Calculated properties

At the r2SCAN+rVV10 level, WF3 [C2/m] (+2.4% biaxial strain in the (001) plane) shows an E_strain of 14.40 meV per atom and a ⟨σ∥⟩ (tension positive) of 7.886 GPa.